Calculated properties

- Zr5N4 (001) surface in I4/m, no. 87: RPBE adsorption energy of CO by RPBE -2.857 eV